| formula | space group | system | functional | remark | result | measured |
|---|---|---|---|---|---|---|
| ZrSiN2O | Cc | - | PBE | doubtful | hole eff. mass (directional harmonic avg.) 1.908 m₀ | - |
| Cu2ZrP2 | P-3m1 | (0001) surface, 18.2 Å film | PET-OMAD-S (machine-learned potential) | - | γ_surf 0.81 J/m² | - |
| In2GaAs2Sb | P3m1 | (11-20) surface, 6.5 Å film | PBEsol | - | calculated band gap Eg 0.31 eV | - |
| calcium copper oxychloride | I4/mmm | (1 0 0) surface, 3.8 Å slab | PBE | - | γ_surf 0.65 J/m² | - |
| Al4SbAs3 | P-42m | under +1.5% of biaxial strain in the (001) plane | PBEsol | - | lattice constant a 5.891 Å; cell length c 5.699 Å | - |
| W4Nb | R-3m | (0001) surface, 9.3 Å slab | PBE | - | E_vac − EF 4.17 eV | - |
| gadolinia | - | (0001) film, thickness ~12 Å, Se replacing the outermost O atoms | PBEsol | - | calculated band gap Eg 0.75 eV | - |
| titanium dioxide-B | - | (1 0 0) surface, 11.7 Å slab | PET-OMat-S (machine-learned potential) | - | γ_surf 0.69 J/m² | TiO2 (rutile, P42/mnm): mean surface energy = 2.2 J/m² (anhydrous surface) |
| CuInSe2 | P-4m2 | Pb substituting for In, 1 in 8 | PET-OMAD-S (machine-learned potential) | - | substitution energy 0.92 eV | - |
| PtNi | - | (110) film, approx. thickness: 8 Å, orientation: {100} (parent cubic basis), substitution: Sn for outermost Pt | PBE | - | mean nearest-neighbour (NN) spacing 2.606 Å; vertical height h between the lowest and highest atoms 6.198 Å; nearest-neighbor distance between a substituted site and the rest of the film 2.661 Å | - |
| VTaTi2Ge4Si4 | C222 | - | PET-OMat-S (machine-learned potential) | - | B0 142 GPa | - |
| FeWCoNi | Cmme | - | MACE-MPA-0 (machine-learned potential) | - | Hill shear modulus 134.7 GPa; isotropic Young's modulus in the Voigt–Reuss–Hill (VRH) scheme 341.5 GPa; highest Γ-point phonon frequency of the simulation cell 275.1 cm⁻¹; enthalpy of mixing ΔH_mix from the Pmmm end members W2CoNi and Fe2CoNi -45.80 meV/atom | - |